At the r2SCAN+U+rVV10 level, CrCl3 [C2/m] shows an electron band mass of 4.70 m_0.
According to r2SCAN+U, LaCuMgFeO$_6$ [No. 7] has an electron band mass of 1.20 m_0.
At the r2SCAN+rVV10 level, Rb$_6$AlP$_3$ [No. 11] shows an electron band mass of 0.29 m_0.
At the r2SCAN+U level, Fr2RbMnO4 [Imm2] shows an electron band mass of 3.90 m_0.
According to r2SCAN, Li3SmAs2 [#164] has an electron band mass of 0.32 m_0.
According to r2SCAN+U, MgGaVO4 [#76] has an electron band mass of 36.00 m_0.
At the r2SCAN+U level, alpha-NaVO(PO$_4$) shows an electron band mass of 2.90 m_0.
At the r2SCAN+rVV10 level, C$_6$H$_8$Cl$_2$CuN$_2$ [No. 12] shows an electron band mass of 27.00 m_0.
At the r2SCAN level, NaCaTlSn [F-43m] shows an electron band mass of 0.14 m_0.
At the r2SCAN+rVV10 level, CdZnTeSe [No. 160] shows an electron band mass of 0.11 m_0.
According to r2SCAN+rVV10, C$_{21}$H$_{13}$BF$_2$N$_2$S [No. 2] has an electron band mass of 4.40 m_0.
At the r2SCAN+rVV10 level, PaSn$_2$Br$_8$ [No. 12] shows an electron band mass of 27.00 m_0.
At the r2SCAN+rVV10 level, Fr$_2$Cd$_2$Te$_3$ [No. 12] shows an electron band mass of 0.38 m_0.
According to r2SCAN, Nd$_3$WO$_6$(BO$_3$) [No. 173] has an electron band mass of 3.30 m_0.
At the r2SCAN+U level, SrMoSiO5 [C2/c] shows an electron band mass of 2.50 m_0.
According to r2SCAN, Li$_4$PtSiO$_6$ [No. 5] has an electron band mass of 5.60 m_0.
At the r2SCAN+rVV10 level, VS$_2$ [No. 160] shows an electron band mass of 1.90 m_0.
At the r2SCAN+rVV10 level, La$_3$AsTe$_6$ [No. 36] shows an electron band mass of 0.78 m_0.
At the r2SCAN+rVV10 level, CsRbK$_2$OBr$_2$ [No. 107] shows an electron band mass of 0.42 m_0.
At the r2SCAN+rVV10 level, Ga$_2$Se$_5$ [No. 12] shows an electron band mass of 0.25 m_0.
At the r2SCAN+U level, MgIn$_6$WO$_{12}$ [No. 2] shows an electron band mass of 0.28 m_0.
According to r2SCAN+rVV10, C$_8$H$_{34}$Al$_2$N$_6$O$_{16}$P$_4$ [No. 2] has an electron band mass of 1.30 m_0.
At the r2SCAN+U level, Pr2NiZrO6 [P21/c] shows an electron band mass of 5.80 m_0.
According to r2SCAN, Na$_3$NpO$_4$ [No. 69] has an electron band mass of 12.00 m_0.
According to r2SCAN, AgMn$_2$InS$_4$ [No. 121] has an electron band mass of 0.35 m_0.
According to r2SCAN+rVV10, C$_{14}$H$_{16}$O$_5$ [No. 2] has an electron band mass of 26.00 m_0.
According to r2SCAN+U+rVV10, KNa$_2$MnCl$_6$ [No. 1] has an electron band mass of 16.00 m_0.
At the r2SCAN+rVV10 level, C16H10S2 [P-1] shows an electron band mass of 2.40 m_0.
According to r2SCAN+U, Li$_4$CoGeO$_6$ [No. 5] has an electron band mass of 15.00 m_0.
According to r2SCAN+rVV10, ReC$_2$O$_2$I$_2$ [No. 148] has an electron band mass of 3.50 m_0.
According to r2SCAN, Na$_2$ScInSe$_4$ [No. 10] has an electron band mass of 0.40 m_0.
At the r2SCAN+rVV10 level, C20H17O2P [Cc] shows an electron band mass of 4.90 m_0.